We ran ωB97M-V/SMD//B3LYP-D4 on the breaking of the Si-Ge bond in a cluster model of SiGe, SiH(SiH3)2-GeH3, on reaction with OH⁻ in the aqueous phase (adduct-free direct alternative to the lowest reaction path identified, at 1 M etchant with 3 more explicit waters) (remark: this method missed its lab check; ωB97M-V's barriers for Ge and SiGe are far above those from measured etch rates) and found that its Gibbs free energy of activation ΔG‡ at 25 °C for the greatest climb from the reactants or any previously reached minimum is 62.5 kJ mol⁻¹.
We ran r²SCAN-D4/SMD//B3LYP-D4 on the aqueous cleavage of the Si-C bond of Si(OH)3-C≡CH (a cluster model of a low-k film, as made or after a plasma) by HF (1 M etchant, 3 more waters treated explicitly, associative channel) (remark: this method missed its lab check) and found that its Gibbs free energy of activation ΔG‡ at 25 °C for the greatest climb from the reactants or any previously reached minimum is 75.2 kJ mol⁻¹ and its log10 k (Eyring, per bond, k in s⁻¹, 25 °C, 1 M etchant) is -0.4.
When Si-O bond breaking by F⁻(aq) in SiO2 modeled as a SiF3-OSi(OH)3 cluster (1 M etchant, 3 more waters treated explicitly, associative channel) is calculated with LC-ωPBE-D3(BJ)/SMD//B3LYP-D4 (remark: this method missed its lab check), the Gibbs free energy of activation ΔG‡ at 25 °C for the greatest climb from the reactants or any previously reached minimum is 37.9 kJ mol⁻¹ and the log10 k (Eyring, per bond, k in s⁻¹, 25 °C, 1 M etchant) is 6.2.
When the aqueous cleavage of the Ge-S bond of Ge(OH)3-SGeH3 (a cluster model of sulfur-passivated germanium) by HCl (direct mechanism without adduct formation, not the lowest-energy route found, 3 extra explicit waters, 1 mol L⁻¹ pre-associated etchant) is calculated with r²SCAN-D4/SMD//B3LYP-D4 (remark: this method missed its lab check), the Gibbs free energy of activation ΔG‡ at 25 °C for the greatest climb from the reactants or any previously reached minimum is 69.6 kJ mol⁻¹.
We ran ωB97M-V/SMD//B3LYP-D4 on the breaking of the Ge-Si bond in a cluster model of SiGe, GeH(OH)2-SiH3, on reaction with HF in the aqueous phase (microsolvated by 3 extra waters, 1 mol/L etchant, associative route, not the most favorable path found) (remark: this method missed its lab check; ωB97M-V's barriers for Ge and SiGe are far above those from measured etch rates) and found that its Gibbs free energy of activation ΔG‡ at 25 °C for the greatest climb from the reactants or any previously reached minimum is 161.2 kJ mol⁻¹.
When the H2O2-induced oxidation in water of the Ge–Sn linkage in a Ge(OH)3–SnH3 cluster representing GeSn (3 extra explicit H2O, [etchant] = 1 M, multistep oxidation pathway) is calculated with ωB97M-V/SMD//B3LYP-D4 (remark: this method missed its lab check; probably too high, as this functional overestimates saddles with a long O-O bond), the Gibbs free energy of activation ΔG‡ at 25 °C for the greatest climb from the reactants or any previously reached minimum is 129.2 kJ mol⁻¹, the log10 k (Eyring, per bond, k in s⁻¹, 25 °C, 1 M etchant) is -9.8 and the dilute-limit log k at 25 °C (k = second-order Eyring rate constant per bond in M⁻¹ s⁻¹) is -9.8.
We ran ωB97M-V/C-PCM//B3LYP-D4 on the aqueous cleavage of the Si-O bond of Si(OSiH3)(OH)F-OSiH3 (a cluster model of SiO2) by HF (3 further explicit waters, etchant at 1 mol/L, associative path) (remark: this method missed its lab check) and found that its Gibbs free energy of activation ΔG‡ at 25 °C for the greatest climb from the reactants or any previously reached minimum is 51.8 kJ mol⁻¹ and its log10 k (Eyring, per bond, k in s⁻¹, 25 °C, 1 M etchant) is 3.7.
When the Si-O bond-breaking step in wet etching of Sn silicate by aqueous H3PO4 (cluster model Si(OH)3-OSn(OH)3) (microsolvated by 3 extra waters, 1 mol/L etchant, associative route, not the most favorable path found) is calculated with LC-ωPBE-D3(BJ)/SMD//B3LYP-D4 (remark: this method missed its lab check; the metal has fewer neighbors than in many solids, so may react far more easily than its film; the metal may hold too few waters; forms with a further bridge, which can be much lower, were left out), the Gibbs free energy of activation ΔG‡ at 25 °C for the greatest climb from the reactants or any previously reached minimum is 50.7 kJ mol⁻¹.
When the breaking of the Ge-O bond in a cluster model of GeO2, GeCl3-OGeH3, on reaction with HF in the aqueous phase (1 M etchant, 3 more waters treated explicitly, associative channel) is calculated with LC-ωPBE-D3(BJ)/SMD//B3LYP-D4 (remark: this method missed its lab check), the Gibbs free energy of activation ΔG‡ at 25 °C for the greatest climb from the reactants or any previously reached minimum is 47.9 kJ mol⁻¹ and the log10 k (Eyring, per bond, k in s⁻¹, 25 °C, 1 M etchant) is 4.4.
When GeH2(SiH3)-SiH3 + NH4⁺/F⁻ (aqueous Ge–Si cleavage, SiGe cluster model) (3 additional explicit water molecules, 1 M preassociated etchant, direct pathway without adduct formation) is calculated with ωB97M-V/SMD//B3LYP-D4 (remark: this method missed its lab check; ωB97M-V's barriers for Ge and SiGe are far above those from measured etch rates), the Gibbs free energy of activation ΔG‡ at 25 °C for the greatest climb from the reactants or any previously reached minimum is 168.8 kJ mol⁻¹ and the log10 k (Eyring, per bond, k in s⁻¹, 25 °C, 1 M preassociated etchant) is -16.8.
We ran LC-ωPBE-D3(BJ)/SMD//B3LYP-D4 on the breaking of the Si-O bond in a cluster model of SiO2, Si(OH)F2-OSiH3, on reaction with H2PO4⁻ in the aqueous phase (1 M etchant, 3 more waters treated explicitly, associative channel) (remark: this method missed its lab check) and found that its Gibbs free energy of activation ΔG‡ at 25 °C for the greatest climb from the reactants or any previously reached minimum is 32.8 kJ mol⁻¹ and its log10 k (Eyring, per bond, k in s⁻¹, 25 °C, 1 M etchant) is 7.0.
When the cleavage of the Ge–Ge bond in GeH2(GeH3)-GeH3 (Ge cluster model) by NH3 in aqueous solution (adduct-free direct alternative to the lowest reaction path identified, at 1 M etchant with 3 more explicit waters) is calculated with ωB97M-V/C-PCM//B3LYP-D4 (remark: this method missed its lab check; rough, as a constrained structure stands in for a saddle; ωB97M-V's barriers for Ge and SiGe are far above those from measured etch rates), the Gibbs free energy of activation ΔG‡ at 25 °C for the greatest climb from the reactants or any previously reached minimum is 184.4 kJ mol⁻¹.